HSE06 hybrid DFT gives a neutral gallium vacancy defect (VGa) in GaZr4C2 (Cmcm) (42-atom simulation cell, with respect to the elemental phases) (remark: doubtful: it includes the strain energy of another functional's geometry) a ΔEf of 2.95 eV.

r2SCAN+rVV10 predicts that a neutral O vacancy (2-fold site) in BaZnCr2O8 (R-3) (36-atom cell, from the pure elements) has a ΔEf of 3.10 eV.

HSE06 hybrid DFT gives neutral nitrogen in an interstitial position (N(i)) in Cu5Rh4 (I4/mmm) (27-atom host supercell, Rh-rich regime) (remark: doubtful: it includes the strain energy of another functional's geometry) a ΔEf of 1.06 eV.

HSE06 hybrid DFT gives a neutral copper vacancy defect (VCu) in Cu2MgSr (P6_3/mmc) (32-atom simulation cell, with respect to the elemental phases) (remark: doubtful: it includes the strain energy of another functional's geometry) a ΔEf of 0.47 eV.

r2SCAN meta-GGA predicts that a neutral Ta vacancy in Ta2Nb2Mn (I4/mmm) (25-atom cell, from the pure elements) has a ΔEf of 4.22 eV.

optB86b-vdW predicts that a neutral magnesium interstitial (Mg(i)) in BiRhMg2O6 (R3) (40-atom simulation cell, with respect to the elemental phases) (remark: doubtful: it includes the strain energy of another functional's geometry) has a ΔEf of -3.45 eV.

DFT (PBEsol) gives a neutral palladium vacancy defect (VPd) (site 1 of 2) in Pd3Ir (I4/mmm) (32-atom host supercell, Ir-rich regime) a ΔEf of 1.79 eV.

PET-OMat-S (machine-learned potential) gives a neutral chromium vacancy defect (VCr) in Cr2ZrHf2N5 (R-3m) (40-atom simulation cell, with respect to the elemental phases) a ΔEf of 0.30 eV.

PET-OMat-S (machine-learned potential) predicts that a neutral iron vacancy defect (VFe) in CuFe2Sc5 (Fmmm) (32-atom simulation cell, with respect to the elemental phases) has a ΔEf of 0.43 eV.

DFT (PBEsol) gives a neutral hafnium interstitial (Hf(i)) in Bi2Pd9Hf (P4/mmm) (24-atom simulation cell, with respect to the elemental phases) a ΔEf of 6.36 eV.

SCAN+rVV10 predicts that a neutral iron-on-molybdenum antisite defect (FeMo) in Mo2FeKO8 (P-3) (36-atom simulation cell, with respect to the elemental phases) (remark: doubtful: it includes the strain energy of another functional's geometry) has a ΔEf of 5.62 eV.

r2SCAN+D3(BJ)+SOC gives a neutral Zr interstitial in K3ZrNb2O9 (P-3m1) (30-atom cell, from the pure elements) a ΔEf of -3.29 eV.